When chalcopyrite cadmium tin phosphide in I-42d is calculated with r2SCAN+D3(BJ), the volume is 25 Å³ per atom.
We ran vdW-DF-C09 on neutral antisite Ge on the Si sublattice in ordered Pt₂Ge₀.₅Si₀.₅ in C2/m (24-atom cell) and found that its density of states within about 0.4 eV of the Fermi level is 0.262 states/eV per atom.
When Ga substituting for Ti in cubic SrTiO3 in Pm-3m (1 in 8) is calculated with LDA, the substitution energy is 5.8 eV.
When a (001)-oriented surface of α-strontium disilicide (4.9 Å film) is calculated with PBEsol, the surface energy is 0.9 J/m².